Simulation summary

According to RPBE//r2SCAN+rVV10, the reaction B2H6(g) → BH3* + BH3(g) (dissociative adsorption) at the two atoms of one dimer (bare Si and bare Si) on otherwise Br-covered Si(001)-2×1 (2.36 nm² cell) (remark: r2SCAN+rVV10 missed its lab check on barriers; the saddle covers only part of the step) has an Ea from the adsorbed state of 0.23 eV, an ETS relative to separated reactants of 0.41 eV and an overall energy barrier including desorption (largest rise from any state to a later one) of 0.41 eV.
According to ωB97M-V//r2SCAN+rVV10 with a CCSD(T) cluster correction, the reaction O-H* + SiH3(NSi2H6) → O-SiH3* + disilazane (first ligand exchange) on amorphous SiO2 with 4.1 OH/nm² (1.45 nm² cell) (remark: r2SCAN+rVV10 missed its lab check on barriers; one patch of a glass that a learned potential made) has an Ea from the adsorbed state of 0.74 eV, an ETS relative to separated reactants of 0.03 eV, a ΔE‡_rev (adsorbed products) of 1.11 eV and an overall energy barrier including desorption (largest rise from any state to a later one) of 0.74 eV.